Simulation summary

Calculations on tetragonal Ga$_{8}$Mg$_{2}$Ni$_{9}$ (space group I4/m) with r²SCAN yield a ρ(300 K) of 19 micro-ohm cm.
With r²SCAN, we obtain for rhombohedral LiPd$_{2}$ (space group R$\bar{3}$m) a magnetization M of 0.0 μ_B/atom.
With HSE06+D3, we obtain for AgSi2As3 (space group Cmc21) (remark: without LO-TO splitting) a top zone-centre optical mode of 437 cm^-1.
Calculations on rhombohedral Re$_{2}$TiW$_{5}$ (space group R$\bar{3}$m) with r²SCAN yield a volume of 16 Å³ per atom.
Calculations on monoclinic AuO$_{2}$Y (space group P2/c) with r²SCAN yield a crystal density of 8.29 g/cm3, an energy relative to competing phases of 127 meV atom⁻¹ and a cohesive energy E$_{c}$ of 5.68 eV per atom.
With r²SCAN, we obtain for cubic CoMn (space group Pm$\bar{3}$m) a volume of 11 Å³ per atom.
Calculations on trigonal ordered Mg$_{0.5}$Zn$_{0.5}$Te (space group P3m1) with r2SCAN+rVV10 yield an E$_{form}$ of -0.8 eV per atom.
With r2SCAN, of the electrons alone, at long wavelengths, we obtain for triclinic ClF$_{7}$H$_{16}$N$_{8}$Zn$_{8}$ (space group P1) a Δn of 0.047 and a refractive index of 1.536.
With GGA-PBEsol, we obtain for tetragonal AuBCaPt$_{2}$ (space group P4mm) a line resistivity at 8 nm linewidth and 300 K (square cross-section) of 27.8 micro-ohm cm.
With DD-RSH-CAM with spin-orbit coupling, we obtain for HfGe4S6 (space group P-1) a computed lowest direct band-to-band transition energy minus band gap in DD-RSH-CAM of 0.18 eV.
With r²SCAN, we obtain for tetragonal Mn$_{5}$N$_{5}$Ni (space group P4/mmm) an E$_{form}$ of -0.5 eV per atom.
Calculations on trigonal ordered Rb$_{1.5}$K$_{0.5}$BaCu (space group P3m1) with r²SCAN yield a bulk modulus of 7 GPa.
With r2SCAN, harmonic, we obtain for BaMgPt2O6 (space group P-31m) a min. optical phonon freq. at Γ (DFT-r2SCAN, neg. if imag.) of 45 cm^-1, a highest Γ-point phonon frequency without LO-TO splitting (r2SCAN) of 613 cm^-1, a lowest r2SCAN phonon frequency at zone-boundary points q = G/2 (negative if imaginary) of 27 cm^-1, a r2SCAN imaginary soft-mode frequency (most negative value, 0 if none) of 0 cm^-1, a highest r2SCAN phonon frequency of 639 cm^-1 and a mean vibrational frequency from the r²SCAN functional of 370 cm^-1.
With Meep, on r2SCAN+rVV10 with the gap of HSE06, we obtain for orthorhombic Fe$_{2}$RuSe$_{3}$Te$_{3}$ (space group Pmn2$_{1}$) (gap: HSE06, wavelength: 365, period: 100, width: 27, height: 150) an extinction ratio of the wire grid at 365 nm of 54.3 dB and a wire-grid polarizer transmittance at 365 nm of 65 %.
With Boltzmann equation in PET-MAD, on a structure that the potential relaxed and DFT didn't, we obtain for PdSeS (space group P212121) (temperature: 300) an average lattice thermal conductivity at 300 K from the Boltzmann transport equation with a machine-learned potential of 10.90 W m⁻¹ K⁻¹, a directionally averaged lattice thermal conductivity κ$_{L}$ of the isotopically pure crystal at 300 K from the phonon BTE with an ML potential of 11.28 W m⁻¹ K⁻¹, an average phonon linewidth-to-frequency ratio at 300 K from the Boltzmann transport equation with a machine-learned interatomic potential of 1.18 %, a κ$_{C}$/(κ$_{P}$ + κ$_{C}$) at 300 K (phonon BTE, ML potential) of 0.63 %, a four-phonon scattering rate normalized to the total rate for heat-carrying phonons at 300 K (BTE with MLP force constants) of 13.1 % and a phonon mean free path at which the normalized cumulative κ$_{L}$ reaches 0.5 (BTE with an MLFF, T = 300 K) of 61.7 nm.
With r²SCAN, we obtain for La2SnO (space group P4/nmm) a shear modulus of 31 GPa and an E of 81 GPa.
With Boltzmann equation in r2SCAN, we obtain for trigonal AgAlBeO$_{3}$ (space group P3m1) (temperature: 300, grain: 20) a r2SCAN BTE lattice thermal conductivity at 300 K, averaged over x, y and z of 48.66 W m⁻¹ K⁻¹, a lattice contribution to the thermal conductivity along the least conducting axis at 300 K, calculated by solving the BTE with the r²SCAN functional of 24.42 W m⁻¹ K⁻¹, a max/min LTC anisotropy at 300 K (DFT-r2SCAN + BTE) of 2.49, a mean phonon Γ/ω at 300 K (r2SCAN BTE) of 0.65 %, a proportion of κ$_{L}$ due to wave-like phonon tunnelling at 300 K (Boltzmann equation, r2SCAN) of 0.30 % and a r2SCAN orientationally averaged lattice thermal conductivity κ$_{lat}$ for 20 nm grains at 300 K of 16.3 W m⁻¹ K⁻¹.
With G0W0 with spin-orbit coupling, we obtain for orthorhombic Ca$_{2}$GeO$_{7}$Te (space group Imma) a computed band gap E$_{g}$ of 4.6 eV.
Calculations on tetragonal Ba$_{4}$Nb$_{4}$O$_{24}$Pb$_{3}$Ti$_{4}$ (space group P$\bar{4}$2m) with Meep, on r2SCAN yield an extinction ratio of the wire grid at 248 nm of 42.7 dB and a wire-grid polarizer transmittance at 248 nm of 41 %.
With r2SCAN+rVV10, we obtain for trigonal AsCd$_{4}$I$_{5}$ (space group P3m1) a bulk modulus of 22 GPa.
Calculations on hexagonal CoRu$_{3}$ (space group P$\bar{6}$m2) with r²SCAN yield a shear modulus of 161 GPa and an E of 408 GPa.
Calculations on MnSiN2 (space group Pmc21) with r²SCAN yield an E$_{form}$ of -1.0 eV per atom.
Calculations on triclinic O$_{5}$VW (space group P$\bar{1}$) with r2SCAN+U yield a volume of 11 Å³ per atom.
With r2SCAN+rVV10, we obtain for the (01-15) surface of Ca3GeSe4 (space group R-3m) a surface formation energy of 0.5 J m⁻².
With an independent-particle absorption spectrum (r2SCAN, shifted to HSE06's gap), we obtain for triclinic Al$_{2}$Ca$_{3}$F$_{2}$O$_{13}$Si$_{3}$Ti (space group P$\bar{1}$) a computed blueshift of the optical absorption onset from the electronic band gap of 0.05 eV, a Δn(589 nm) of 0.065 and a n at 589 nm of 1.76.
With r²SCAN, we obtain for the (130) surface of Ti4N5 (space group I4/m) a surface formation energy of 1.3 J m⁻².
With r2SCAN+rVV10, we obtain for orthorhombic ordered Rb$_{0.75}$K$_{0.25}$Te (space group Pbam) a volume of 38 Å³ per atom.
With an optimally tuned hybrid with spin-orbit coupling, we obtain for AlAsO4 (space group Cmcm) a computed band gap E$_{g}$ of 6.6 eV.
Calculations on Zr4O5N2 (space group P1) with r²SCAN yield a magnetization M of 0.0 μ_B/atom.
With r²SCAN, we obtain for Al3Si9O3N13 (space group P63/m) an E$_{form}$ of -1.6 eV per atom.
With r2SCAN+rVV10, we obtain for the (110) surface of K5MnZrNbO5F6 (space group P-421m) (remark: may be polar) a surface formation energy of 0.8 J m⁻².
Calculations on tetragonal ordered Hf$_{0.5}$Zr$_{0.5}$Al$_{3}$ (space group P4/mmm) with GGA-PBEsol yield a crystal density of 5.24 g/cm3, an energy relative to competing phases of 21 meV atom⁻¹ and a density of states at the Fermi level of 0.32 per eV per atom.